{"compound": "VCoGe", "space_group": "P4/nmm, No. 129", "method": "GGA-PBEsol", "remark": "without LO-TO splitting", "highest zone-center phonon frequency [cm⁻¹]": 359}
{"compound": "W₂Ru", "space_group": "I4/mmm, No. 139", "method": "AM05", "computed band gap [eV]": 0.00}